First-principles data

At the PET-OMAD-S+D3(BJ) (machine-learned potential) level, WSSe (space group P-6m2) (P-6m2 order with 35% unlike pairs) shows an energy relative to the P-6m2 order with 30% unlike pairs of -3.532 meV/atom.